DFT results

Si(100)-(2×1), with one H on each dimer atom, reaction Si-H* + Mo(MeCp)(CO)2(NO) → Si-Mo(CO)2(NO)* + MeCpH (Mo(MeCp)(CO)2(NO) = dicarbonyl(methylcyclopentadienyl)(nitrosyl)molybdenum), 1.18 nm² cell, gas at 10 Pa; transition-state theory on r²SCAN+rVV10 (remark: this method missed its lab check on sticking probabilities; with estimated vibrations); log10 of the net rate per site in s⁻¹, ignoring competing reactions (150 °C): -20.3; log10 of the net rate per site in s⁻¹, ignoring competing reactions (250 °C): -16.6; log10 of the net rate per site in s⁻¹, ignoring competing reactions (350 °C): -14.1; log10 of the net rate per site in s⁻¹, ignoring competing reactions (450 °C): -12.3
In-Zn-O in the amorphous phase (In:Zn at. ratio 1:5), O atom (bonded to 1 In and 3 Zn; to 2 In and 3 Zn without the defect; 3.92 Å from the defect) at interstitial H (charge +1; as a hydroxyl; nearest metals Zn at 2.4 Å, Zn at 2.5 Å, Zn at 2.6 Å, Zn at 2.6 Å and Zn at 2.7 Å); DFT (r2SCAN) (remark: not checked against measurements; a learned potential made the glass; includes a lasting rearrangement of the glass; without the cell's charged background, about 0.2 eV higher per unit of positive charge; with the core hole its sign may differ); initial-state O 1s binding-energy shift (relative to its element's mean in the defect-free film): -0.20 eV; initial-state O 1s binding-energy shift (relative to the same atom without the defect): -0.06 eV
graphite(0001), one impact of a neutral 48 eV Ar atom, incident along the normal, on a line that passes 0.70 Å from C at the top and 0.72 Å from C at the top, slab at 0 K; RPBE molecular dynamics (remark: not checked against measurements; the slab relaxed to another structure in this functional; one trajectory, not a mean); kinetic energy of the reflected Ar: 7.36 eV; share of its energy that the reflected Ar keeps: 15.3 %
Σ9 (221)[1-10] symmetric tilt grain boundary in CsCl-type RuAl doped with interstitial nitrogen, with 1.25 solute atoms per square nanometre; DFT (r2SCAN) (remark: not checked against measurements); segregation energy from the same sort of site in bulk RuAl (negative if bound) (most stable site): -0.64 eV